DFT results

r²SCAN+rVV10 predicts that Pt adatom on Pt(111), 1.5% biaxial tension (remark: not checked against measurements; the slab's magnetism may be an artefact) has a hopping diffusion barrier in the easiest direction of 0.422 eV.
r²SCAN+rVV10 gives isolated W_ad on Cu(111) (biaxial tension, ε = 1.5%) (remark: not checked against measurements) a hopping diffusion barrier in the easiest direction of 0.021 eV.
RPBE predicts that isolated Ni_ad on Rh(111) (biaxial tension, ε = 3%) (remark: not checked against measurements) has a hopping diffusion barrier in the easiest direction of 0.188 eV.
GGA-PBEsol gives isolated Co_ad on Ir(111) (biaxial tension, ε = 1.5%) (remark: not checked against measurements) a hopping diffusion barrier in the easiest direction of 0.351 eV.
r²SCAN+rVV10 gives a single Co adatom on the Al(111) surface whose outermost layer is one-quarter Ta (remark: not checked against measurements; the adatom is metastable, as it's lower once it enters or rearranges the surface; functionals disagree on its spin; the added element's arrangement is assumed) a hopping diffusion barrier in the easiest direction of 0.273 eV.
rev-vdW-DF2 gives a single Ge adatom on bare CoSi2(111), ending in a Si-Co-Si trilayer (remark: the same calculation in r2SCAN+rVV10 missed its lab check on barriers) a hopping diffusion barrier in the easiest direction of 0.592 eV.